DFT results

At the r²SCAN+rVV10 level, monoclinic Zn<sub>2</sub>V<sub>2</sub>O<sub>7</sub> (111) covered by orthorhombic PdSi (101) shows a shortest distance across of 1.68 Å and an interface dipole of -0.556 eV.
At the r²SCAN+rVV10 with HSE06 band edges level, cubic YN (100)/cubic RuGe (100) shows a valence offset (film less substrate) of -0.625 eV and a conduction offset (film less substrate) of -0.110 eV.